At the r2SCAN+rVV10 level, a Br atom (bonded to Al and 2 Ni of the surface) of adsorbed atomic Br on clean (110) surface of NiAl (areal coverage of 1.08 per square nanometer) shows an adsorbate–substrate bond distance d(Br–Al) of 2.53 angstrom, an adsorbate–substrate bond distance d(Br–Ni) of 2.55 angstrom and a height along the surface normal, measured from the adsorbate-free slab's topmost heavy atom of 1.9 angstrom. At the r2SCAN+rVV10 level, a Br atom (bonded to Al) of intact adsorbed AlBr3 on clean Cu(111) surface (areal coverage of 1.14 per square nanometer) shows a Br–Al bond length of 2.26 angstrom and a height along the surface normal, measured from the adsorbate-free slab's topmost heavy atom of 3.8 angstrom.